Computed values

DFT-r2SCAN predicts that a Ga atom (neighbours O at 1.82, 1.82, 1.89 and 1.89 Å; nearest metal Zn at 2.90 Å; 4.36 Å from the defect) at interstitial H (charge 0; as H on metal; nearest metals Zn at 1.8 Å, In at 2.2 Å, In at 3.0 Å, Zn at 3.1 Å and Zn at 3.3 Å) in amorphous InGaZnO4 of low density (5.53 g/cm³) (remark: a learned potential made the glass; the structure isn't a minimum in HSE06; this form is never the stable one in HSE06) has an atomic s spin population ρ_s in the PAW sphere of 0.001 electrons, a p component of the local spin magnetization in the PAW sphere of 0.002 electrons and a local d spin magnetization in the PAW sphere of 0.001 electrons.